Ba5(BO3)3Br (C2221)
functional: HSE06
computed electronic band gap: 5.50 eV

KNi3In4 (R-3m)
functional: r²SCAN+rVV10
mean atomic volume: 21.1 A^3/atom

VMoC (P31m)
functional: r2SCAN
mass density: 7.58 g cm⁻³
energy relative to competing phases: 50 meV/atom
cohesive energy of the solid: 6.35 eV per atom
density of states at the Fermi level: 0.59 per eV per atom

Na4In2Te3(01-12) slab (R-3m)
functional: r²SCAN+rVV10
IP: 3.65 eV

RbNaO (R-3m)
functional: r²SCAN+rVV10
modulus of rigidity (G): 12 GPa
Young's modulus (Y): 30 GPa

Al2SiB2 (P63mc)
functional: r2SCAN
mass density: 2.73 g cm⁻³
cohesive energy of the solid: 4.87 eV per atom

Sb2O(SO4)(TeO3) (P-1)
functional: r2SCAN
E_form: -1.36 eV per atom

MnCo2(103) slab (I4/mmm)
functional: r2SCAN
vacuum work function: 4.52 eV

NbGaSi (Cmcm)
functional: r2SCAN
mean atomic volume: 15.4 A^3/atom

Li7Ta11N16 (P2/m)
functional: r2SCAN
mass density: 11.23 g cm⁻³
energy relative to competing phases: 81 meV/atom
cohesive energy of the solid: 6.37 eV per atom
density of states at the Fermi level: 0.22 per eV per atom

Nb3S4 (P-1)
functional: r²SCAN+rVV10
largest atomic magnetic moment: 0.64 μ_B
μ_0M_s: 0.00 T
abs(P(EF)): 0.00 %
energy by which FM order is favored over the best competing order: -16 meV per magnetic atom

Co7Ni (Fm-3m), (111) surface, slab: large
functional: RPBE
H2O adsorption energy using the revised PBE functional of Hammer, Hansen and Nørskov: -0.10 eV
NH3 adsorption energy using the revised PBE functional of Hammer, Hansen and Nørskov: -0.44 eV
difference in adsorption energies ΔΔE_ads(H2O − NH3) at the RPBE level: 0.34 eV

Sn8W8O33 (P1)
functional: r²SCAN+U
K0: 75 GPa

Sb2TeSe2 (Pnma)
functional: HSE06+D3
net magnetic moment μ: 0.00 μB per atom

Cd5Be2O7 (Cc)
functional: r2SCAN
mean atomic volume: 12.7 A^3/atom

Na3CaTi4Si8O24 (P2), (110) surface
functional: r2SCAN
γ_surf: 0.99 J m-2